Within DFT (r2SCAN), the (210) surface of Ti4O3N (Pm-3m) (ending in Ti2O2 over Ti2ON and, on the other side, ending in Ti2ON over Ti2O2) is found to have a mean tensile surface stress averaged over directions of 3.1 N/m.